First-principles data

film of monoclinic ScNbO₄ (110) on cubic BaSnO₃ (110) by r2SCAN+rVV10 -> work of separation W_sep 1.64 J/m^2, d_min (film–substrate) 1.98 Å, interfacial dipole energy 0.211 eV
CaFI on In2Se3-tet by r2SCAN+rVV10 with HSE06 band edges (remark: this method failed a lab check: barrier for holes) -> valence-band offset (In₂Se₃-tet minus CaFI) 1.54 eV
Li₂O (111)–Sr (111) interface by r2SCAN+rVV10 with HSE06 band edges -> φ_Bn 3.49 eV
Pmmn CuTe(001) on Fm-3m NaI(100) by r2SCAN+rVV10 (remark: this method failed a lab check: work of separation) -> work of separation W_sep 0.213 J/m^2